| Formula | Space group | Functional | ΔE_mix vs. F-43m AlSb and F-43m InSb [meV/atom] |
|---|---|---|---|
| AlInSb2 (aluminum indium antimonide) | P-4m2 | GGA-PBE | 10.79 |